Simulation summary

## Al2 As1 In1 P2 (space group I-4m2), under biaxial strain of -1.5% in the (110) plane
r2SCAN results
lattice constant a: 4.012 Å
lattice constant c: 16.81 Å
density: 3.752 g/cm³
mean distance to the nearest neighbour: 2.413 Å
shortest distance from As to its first shell of neighbours: 2.443 Å
longest distance from As to its first shell of neighbours: 2.443 Å